transition-state theory on r2SCAN+rVV10 run on hydrogen-passivated Si0.5Ge0.5(100)-(2×1) surface with a single H on every dimer atom, Ge2H6 adsorbed, lateral cell area: 1.22 nm² (remark: not checked against measurements; one random arrangement of the alloy) finished: log10 of the rate constant of molecular desorption in s⁻¹ (150 °C) = 12.7
ωB97X-D3(BJ) run on gaseous SiF3(OtBu)⁻, doublet, in loosely held pieces, anion of: (tert-butoxy)trifluorosilane finished: Hirshfeld charge on the Si atom = 0.45 e, Hirshfeld charge on each F atom = -0.24 e, Hirshfeld spin population on the Si atom = 0.01, Hirshfeld spin population on each F atom = 0.00
r²SCAN run on Pt3In7 [Im-3m], r2SCAN structure finished: product ρλ of resistivity and mean free path (constant mean free path) = 21.0 ×10⁻¹⁶ Ω m²
transition-state theory on optB88-vdW//r2SCAN+rVV10 run on Si(100)-2×1:H, with a single H on every dimer atom, HfCl4 adsorbed on a full inhibitor layer of butylphosphonic acid (bound by BuPO3H2 + H* → PC4H10O3* + H2; 5.1 per nm²), less one molecule per cell,, 1.18 nm² supercell, gas pressure 10 Pa (remark: not checked against measurements; with estimated vibrations) finished: log10 of the equilibrium fractional coverage by the intact molecule, ignoring reactions (250 °C) = -3.0
LAK on r2SCAN geometries run on amorphous In-Ga-Zn-O (In:Ga:Zn = 1:2:1), Ga atom (neighbours O at 1.85, 1.92, 1.93 and 2.03 Å; H at 1.67 Å; nearest metal Zn at 2.84 Å; 1.67 Å from the defect) at interstitial H (charge -1; as H on metal; nearest metals Ga at 1.7 Å, Zn at 1.7 Å, Ga at 2.5 Å, Zn at 2.7 Å and Ga at 3.0 Å) (remark: such values missed their lab check; a learned potential made the glass; usually not the lowest form at this charge; includes a lasting rearrangement of the glass) finished: quadrupole coupling C_Q of ⁷¹Ga = -9.6 MHz, field-gradient asymmetry η = 0.13
PBE0-D3(BJ)/SMD//B3LYP-D4 run on oxidative attack of H2O2 on the Si–Ge bond of the SiH(GeH3)(OH)–GeH3 cluster model of SiGe in water, 3 extra explicit H2O, [etchant] = 1 M, multistep oxidation pathway (remark: this method missed its lab check; in ωB97M-V/SMD it lies below a neighboring minimum, so is no barrier from that side) finished: Gibbs energy of the first transition state relative to the separated reactants (Si-O forms and H transfer, 25 °C) = 69.4 kJ/mol, Gibbs energy of the second transition state relative to the separated reactants (H transfer, 25 °C) = 64.4 kJ/mol
r2SCAN+rVV10 run on Y in place of Al paired with O in place of N at the 180° domain wall on (10-10) in wurtzite AlN, the zigzag inversion boundary IDB*, charge +1, defect at (0.333, 0.667, 0) and (-0.333, 0.333, 0) of the non-polar parent's cell, one defect per 93 Å² of wall, wall moving held flat (remark: not checked against measurements; uncorrected for its images' field, which can attract the wall) finished: highest overall climb for the wall to pass the defect (easier direction) = 3.311 eV, highest overall climb for the wall to pass the defect (harder direction) = 3.388 eV
r²SCAN run on NbN [#187], W impurity, chemical-potential range limited by precipitation of the pure elements or by vacancies forming spontaneously, without other compounds as competing phases (remark: not checked against measurements; this route is in doubt) finished: equilibrium activation energy of diffusion as an interstitial, from its most stable site (Nb-rich) = 13.28 eV, equilibrium activation energy of diffusion as an interstitial, from its most stable site (N-rich) = 15.94 eV